Computed values

formula  space group  system  method  calculated direct band gap [eV]
Rb2NaNF6  Fm-3m  on the lattice of Cs2NaNF6  hybrid DFT (HSE06)  4.275
CdHg₃Mg₄S₂Se₆  Cm  +2% uniaxial strain along [010]  rSCAN  0.633
InAlAs₂  P3m1  -  DSH  1.433
Zn₄As₃P₅  P1  -  hybrid DFT (HSE06)  2.458